Calculated properties

DFT-r2SCAN run on Pb₃SnTi₂O₉ (Cmmm), at p = 3 GPa finished: mean atomic volume = 13 Å³/atom
mBJ run on Na3SbSeS3 (R3m), -2.25% biaxial strain in the (0001) plane, other dimensions held finished: electron band mass = 1.18 m_e